Simulation summary

compound & symmetry & functional & shear modulus [GPa] & Young's modulus [GPa] \\
\hline
TaO & Pm-3m & r2SCAN & 179.6 & 445 \\
AgGaTeSe & I2$_1$2$_1$2$_1$ & r2SCAN & 17 & 46 \\
MgCd$_2$ZnTe$_4$ & I$\bar{4}$ & r2SCAN+rVV10 & 16 & 42 \\
V$_2$SiO$_4$ & Fd$\bar{3}$m & r2SCAN+U & 109 & 277 \\